Relaxed structures from a DFT study of atomic Br adsorbed on Si-terminated Mo3Si(110) precovered with 14.8 Si per nm²

They can include metastable forms and reference structures, such as a clean host or a free molecule. Learned potentials proposed many of the starting structures, and made any amorphous part.

A slab (Mo48Si44), relaxed in rev-vdW-DF2 with the first 32 atoms held:
92
Lattice="11.9807 0 0 -3.9936 11.2955 0 0 0 25" pbc="T T F"
Si 5.99 0 6
Si 9.984 1.412 6
Si 1.997 2.824 6
Si 5.99 4.236 6
Si -1.997 5.648 6
Si 1.997 7.06 6
Si 5.99 8.472 6
Si -1.997 9.884 6
Mo 0.499 0.706 6.865
Mo 3.494 0.706 6.865
Mo -0.499 3.53 6.865
Mo 8.486 3.53 6.865
Mo 4.493 6.354 6.865
Mo 7.488 6.354 6.865
Mo 0.499 9.178 6.865
Mo 3.494 9.178 6.865
Mo 7.987 0.706 7.729
Mo 5.99 2.118 7.729
Mo 3.994 3.53 7.729
Mo 1.997 4.942 7.729
Mo 0 6.354 7.729
Mo -1.997 7.766 7.729
Mo 7.987 9.178 7.729
Mo 5.99 10.589 7.729
Mo 1.498 2.118 8.594
Mo 10.483 2.118 8.594
Mo 6.489 4.942 8.594
Mo 9.485 4.942 8.594
Mo 2.496 7.766 8.594
Mo 5.491 7.766 8.594
Mo -1.498 10.589 8.594
Mo 1.498 10.589 8.594
Si -0.001 0.002 9.439
Si 3.998 1.393 9.431
Si -0.01 4.236 9.438
Si 4.003 5.647 9.438
Si -0.003 8.49 9.432
Si 3.995 9.881 9.439
Si 7.994 2.826 9.47
Si 7.982 7.057 9.47
Mo 9.431 0.661 10.299
Mo 6.525 0.767 10.33
Mo 5.48 3.482 10.305
Mo 2.516 3.578 10.328
Mo 1.477 6.304 10.326
Mo -1.485 6.402 10.305
Mo -2.531 9.116 10.33
Mo 6.545 9.22 10.3
Mo 1.993 0.73 11.097
Mo 0.005 2.119 11.133
Mo 3.987 7.764 11.133
Mo 2.001 9.154 11.098
Mo 9.966 3.519 11.182
Mo 7.987 4.943 11.177
Mo 6.009 6.365 11.178
Mo 0 10.589 11.259
Mo 4.354 2.035 12.087
Mo 0.377 4.787 12.11
Mo 3.618 5.09 12.11
Mo -0.358 7.843 12.092
Mo 4.39 10.457 12.131
Mo 7.59 10.723 12.131
Mo 7.535 2.184 12.328
Mo 8.438 7.704 12.331
Si 6.081 0.032 12.71
Si 9.979 1.281 12.664
Si 5.948 4.131 12.737
Si -1.96 5.75 12.734
Si 5.991 8.602 12.666
Si -2.084 9.854 12.71
Si 2.048 2.983 12.796
Si 1.943 6.895 12.794
Si 1.044 0.959 13.625
Si 2.959 8.913 13.624
Si -1.04 3.298 13.708
Si 5.039 6.576 13.701
Si 0.64 9.551 13.748
Si 3.367 0.322 13.754
Si 8.614 3.921 13.835
Si 7.365 5.96 13.834
Si 4.082 3.626 14.266
Si -0.12 6.242 14.266
Si 8.526 0.491 14.428
Si 5.521 1.659 14.402
Si -1.53 8.229 14.403
Si 7.441 9.398 14.428
Si 11.054 0.464 14.816
Si 0.935 4.128 14.768
Si 3.057 5.766 14.759
Si 4.918 9.433 14.822
Si 7.54 2.39 15.356
Si 8.431 7.498 15.354
